Calculated properties

Os migration by the vacancy mechanism in ZrB2 (P6/mmm) (on Zr's site, paired with a vacancy of Zr) was studied in r2SCAN meta-GGA, where its q$_{Bader}$(Os) at the transition state equals -0.23 e, its μ(Os) at the transition state equals 0 μB, its saddle-point relaxation volume equals -2.0 Å³, its shortest Os–B separation in the transition-state geometry equals 2.29 Å and its shortest Os–Zr separation in the transition-state geometry equals 2.64 Å.
Within ωB97M-V/SMD//B3LYP-D4, the aqueous cleavage of the Si-N bond of Si(NH2)3-NH2 (a cluster model of silicon nitride) by OH⁻ (1 further explicit water, etchant at 1 mol/L, associative path) (remark: this method missed its lab check; with so few waters the separated reactants lie too high, so the etchant seems too reactive) is found to have an activation free energy from the separated reactants to the first transition state (Si–O bond formation) at 25 °C of 61.7 kJ/mol, a G(first intermediate, adduct) − G(separated reactants) at 25 °C of 33.6 kJ/mol, a Gibbs energy ΔG of the 2nd intermediate (addition complex) relative to the infinitely separated reactants at 25 °C of 22.3 kJ/mol, a free energy of adduct intermediate IM3 with respect to the isolated reactants at 25 °C of 18.9 kJ/mol, a free energy at 25 °C of the third activated complex (cleavage of the Si-N bond) with the separated reactants taken as zero of 29.1 kJ/mol and a Gibbs energy ΔG of the post-reactive complex relative to the reactants at infinite separation (25 °C) of -32.9 kJ/mol.
Within r2SCAN+rVV10 on rev-vdW-DF2 geometries, an ordered monolayer of the thiol C6H5F9S (R-SH → RS* + ½ H2, R = 1H,1H,2H,2H-perfluorohexyl) on bare (111)-oriented aluminum surface (3.63 molecules per nm², 1 per cell) (remark: this kind of calculation missed its lab check; such changes were mostly too negative; a thicker slab binds a little more weakly) is found to have a change in work function after coating (Δφ) of 0.76 eV.
Mg on In's site next to Si on In's site in bixbyite In2O3 (Ia-3) (charge +1, spin 1/2, on the In site with 6 O at a mean 2.18 Å and the In site with 6 O at a mean 2.19 Å, about C1 symmetry, nucleus: In with 6 O at 2.13 to 2.23 Å, 4.76 Å from the atom with the most spin) was studied in PBEsol on HSE06 geometries (remark: a lower, rearranged state exists; the isotropic part lacks core polarization), where its isotropic hyperfine coupling constant a$_{iso}$ for ¹¹⁵In equals -29.3 MHz and its b(¹¹⁵In) (A∥ = a + 2b) equals 2.38 MHz.
Within TASK on r2SCAN geometries, Sn_Ga-substituted α-Ga$_{2}$O$_{3}$ (R-3c) at an Sn fraction of 1.56% on the Ga site, 6.5×10²⁰ cm⁻³ (periodic array of neutral dopants, at the undoped r2SCAN lattice, no spin-orbit coupling) (remark: not checked against measurements) is found to have an E$_{F}$ relative to the CB edge (undoped host, equal number of excess electrons, jellium countercharge) of 0.825 eV.
The V_Al–I complex in Ni$_{2}$Al$_{3}$ (P$\bar{3}$m1) (the lowest of the inequivalent Al sites, I next to 5 Ni and 6 Al, including the vacancy's formation, I taken from I2 gas, removed Al referred to the pure element) was studied in RPBE on rescaled r2SCAN geometries (remark: not checked against measurements), where its solution energy without ZPE correction equals 3.44 eV and its solution energy including r2SCAN zero-point energy equals 3.46 eV.
Within HSE06 hybrid DFT, an interstitial O atom close to the interface between SiO$_{2}$ and 4H-SiC(11$\bar{2}$0) (7.4 Å into the 4H-SiC from interface 2, bonded to 1 C + 2 Si at charge +2, bonded to 4 Si at charge -2) (remark: one site in one model; one charge is only metastable; this method missed its lab check; includes rebonding) is found to have an ε$_{vert}$(+2 → +1) − E$_{VBM}$ of 4H-SiC of 0.24 eV, a relaxation energy after the vertical transition from charge +2 to +1 of 0.53 eV and a ΔQ = (Σ m$_{i}$ ΔR_i²)^½ between charge states +2 and +1 of 13.9 amu^½ Å.
Within harmonic transition-state theory on RPBE//rev-vdW-DF2, the reaction IrCl3* → IrCl2* + Cl* on Si-terminated IrSi(011) (axes b < a < c) precovered with 12.7 H per nm² (simulation cell of 1.57 nm² in the surface plane) (remark: it may split as it lands; the barrier may be too high, as the path starts above the reactants' lowest state; no saddle, and the path may rise further; may be too fast, as any rise to the separated fragments isn't counted) is found to have a decadic logarithm of the forward rate coefficient in s⁻¹ at 200 °C of 3.5, a decadic logarithm of the forward rate coefficient in s⁻¹ at 300 °C of 5.3 and a decadic logarithm of the forward rate coefficient in s⁻¹ at 400 °C of 6.5.